DFT results

| formula | symmetry | system | method | result |
|---|---|---|---|---|
| ordered Cd0.5Zn0.5S0.75Te0.25 | #156 | Se replacing Te (Se(Te)) (next to 1 Cd and 3 Zn), on 1 of 6 sublattice sites | DFT (r2SCAN) | unit-cell edge length a 4.075 Å; unit cell dimension c 27.07 Å; ⟨dNN⟩ (dopant site, 4-fold coordination) 2.491 Å; lattice volume change on a per-atom basis -1.034 % |
| Ba3SiS5 | #215 | - | hybrid DFT (HSE06) | computed band gap 3.87 eV |